DFT results

crystal & space group & functional & remark & enthalpy of mixing ΔH_mix from the P4/mbm end members NaNbO₃ and NaTaO₃ [meV per atom] \\
\hline
Na₂TaNbO₆ & P4/m, tetragonal & DFT-LDA & doubtful: the cell and its end members may not have kept one structure & 0.401 \\